* amorphous In-Ga-Zn oxide (In:Ga:Zn = 1:1:4), O atom (bonded to 1 In and 3 Zn; 2.83 Å from the defect) at an O vacancy (charge 0; the missing O was bonded to 1 In and 3 Zn; nearest metals Zn at 1.5 Å, Zn at 1.7 Å, In at 1.9 Å, Zn at 2.5 Å and Zn at 3.6 Å): r²SCAN (remark: not checked against measurements; a learned potential made the glass; with the core hole its sign may differ) initial-state O 1s binding-energy shift (relative to its element's mean in the defect-free film) 0.33 eV, initial-state O 1s binding-energy shift (relative to the same atom without the defect) 0.28 eV
* 1L-MoS2 on polar 1L-Ga2S3 (α-In2Se3 type), 2×2 on √3×√3 cells, rotated by 30°, the polar layer strained to fit, as the polar layer's dipole switches from away from MoS2 to toward it: rev-vdW-DF2 with spin-orbit coupling (remark: not checked against measurements) change in the valence band offset (MoS2's edge minus the polar layer's) -1.308 eV, change in the mean electrostatic potential at MoS2's atoms relative to the polar layer's 1.299 V
* the gas-phase dissociation EtCpH → EtCp + H, parent molecule: 1-ethylcyclopentadiene: ωB97M-V//ωB97X-D3(BJ) (remark: not checked against measurements) bond dissociation energy at 0 K 3.39 eV
* TiAs2 (titanium diarsenide) (Pnnm), after r2SCAN structural relaxation, unit cell with c < a < b: PBEsol + Boltzmann transport with a constant mean free path (remark: not checked against measurements) transverse orbital magnetoresistance Δρ/ρ (averaged over three axes, with field times mean free path at 100 T nm) 2.7 %, transverse orbital magnetoresistance Δρ/ρ (averaged over three axes, with field times mean free path at 1000 T nm) 73 %, longitudinal orbital magnetoresistance Δρ/ρ (averaged over three axes, with field times mean free path at 100 T nm) 1.0 %, longitudinal orbital magnetoresistance Δρ/ρ (averaged over three axes, with field times mean free path at 1000 T nm) 16 %
* non-crystalline Hf2Si2O5N2, reaction Hf-O + HF → Hf-F + H-O of one molecule with one Hf-O bond, at one 2.23 Å bond picked as typical, with the attacked Hf bonded to 3 O and 2 N, and the leaving O to 1 Si and 2 Hf at angles of 117° and 129° to the bond, before the molecule comes: r2SCAN+rVV10 (remark: a learned potential made the glass) Bader charge of the attacked Hf 2.42 e, Bader charge of the leaving O -1.52 e
* AlH2(CO) + H channel of gas-phase AlH3(CO) dissociation: PBE0-D3(BJ)//ωB97X-D3(BJ) (remark: not checked against measurements) bond dissociation energy at 0 K 2.92 eV
* gas-phase dissociation GaHMe⁺ → GaMe + H⁺: ωB97M-V//ωB97X-D3(BJ) (remark: not checked against measurements) dissociation energy at 0 K 8.62 eV
* TaCl3(ads) → TaCl2(ads) + Cl(ads) on ε-TaN(10-11) (N termination): harmonic transition-state theory on rev-vdW-DF2 (remark: this method missed its lab check on barriers) log10 of the forward rate constant in s⁻¹ (200 °C) 9.9, log10 of the forward rate constant in s⁻¹ (300 °C) 10.3, log10 of the forward rate constant in s⁻¹ (400 °C) 10.6, log10 of the backward rate constant in s⁻¹ (300 °C, per site at unit coverages) 5.8, log10 of the reaction probability per collision from the gas (300 °C) 0.0
* In-Ga-O in the amorphous phase (In:Ga at. ratio 1:1), O atom (bonded to 2 In and 1 Ga; 2.34 Å from the defect) at interstitial H (charge -1; as H on metal; nearest metals In at 1.8 Å, Ga at 2.1 Å, In at 2.3 Å, Ga at 3.3 Å and In at 3.4 Å): r²SCAN (remark: not checked against measurements; a learned potential made the glass; usually not the lowest form at this charge; without the cell's charged background, about 0.2 eV higher per unit of positive charge; with the core hole its sign may differ) initial-state O 1s binding-energy shift (relative to its element's mean in the defect-free film) 0.22 eV, initial-state O 1s binding-energy shift (relative to the same atom without the defect) -0.33 eV
* amorphous InGaZnO4 with a low mass density of 4.75 g cm⁻³, In atom (bonded to 5 O; 3.90 Å from the defect) at interstitial H (charge -1; as H on metal; nearest metals Ga at 1.7 Å, In at 2.0 Å, In at 2.4 Å, In at 3.2 Å and Ga at 3.4 Å): r²SCAN (remark: not checked against measurements; a learned potential made the glass; usually not the lowest form at this charge; without the cell's charged background, about 0.2 eV higher per unit of positive charge; with the core hole its sign may differ) initial-state In 1s binding-energy shift (relative to its element's mean in the defect-free film) 0.01 eV, initial-state In 1s binding-energy shift (relative to the same atom without the defect) -0.27 eV
* methylated a-SiO2 (SiOCH model) with 2.8 Si-CH3 and 1.4 OH per nm², RuO4 adsorbed on a full inhibitor layer of (dimethylamino)dimethyl(octyl)silane (bound by SiMe2(nOct)(NMe2) + H* → SiC10H23* + C2H7N; 0.7 per nm²), at a gas pressure of 10 Pa, in a 1.45 nm² simulation cell: transition-state theory on optB88-vdW//r2SCAN+rVV10 (remark: not checked against measurements; one patch of a glass that a learned potential made; the slab may have a lower form; with estimated vibrations) log10 of the equilibrium fractional coverage by the intact molecule, ignoring reactions (250 °C) -7.3
* two-atom system of uncharged P and Fe in free space, most stable electronic state found: scalar-relativistic r2SCAN energy of the next electron configuration found above the lowest (0.5 Å apart) 0.13 eV, energy of the next electron configuration found above the lowest (0.6 Å apart) 0.90 eV, energy of the next electron configuration found above the lowest (0.8 Å apart) 0.77 eV, energy of the next electron configuration found above the lowest (0.9 Å apart) 0.73 eV, energy of the next electron configuration found above the lowest (1 Å apart) 0.69 eV, energy of the next electron configuration found above the lowest (1.1 Å apart) 0.09 eV